DFT results

[PET-OMat-S (machine-learned potential)] Mo1 Pt1 (space group #187), ε_biax = -2% in the (0001) plane: volume per atom = 15.1 Å^3/atom
[rev-vdW-DF2] ordered In1.5Al0.5NSb (space group #35): volume per atom = 23.0 Å^3/atom